| Compound | Space group | Theory | Remark | Result |
|---|---|---|---|---|
| RbRhSe2 | R-3m | vdW-DF3-opt2 | - | effective mass of electrons 0.27 m₀ |
| Fe8Co2GaSn | I4/mmm | DFT-HSE06 | doubtful: it relaxed to a cell whose proportions differ from the given one's by over 8% | mean density of states in a window of roughly ±0.4 eV centred on EF 0.336 states/eV per atom; spin polarisation in the vicinity of the Fermi level -32.41 %; highest spin magnetic moment among all atomic sites 3.244 Bohr magnetons |
| La3YO | Pm-3m | DFT-PBEsol | - | bulk modulus 57 GPa |
| TlAlSSe | Pm | rVV10 | - | frequency of the lowest Γ-point optical mode (negative values denote imaginary frequencies) 28.37 1/cm |